DFT results

| formula | space group | case | theory | energy relative to the unstrained cell [meV/atom] | mean in-plane stress, positive in tension [GPa] |
|---|---|---|---|---|---|
| HgZnTe2 | R3m | +3.6% biaxial strain in the (11-20) plane, other dimensions held | Stillinger-Weber (force field) | 25.64 | 3.535 |